First-principles data

Compound & Symmetry & Method & Remark & Mixing energy relative to Cs2ZnF5 and Cs2ZnCl5 in the P4/mmm structure [meV/atom] \\
\hline
tetragonal Cs2ZnCl4F & P4/mmm & HSE03 & doubtful: the cell and its end members may not have kept one structure & 8.116 \\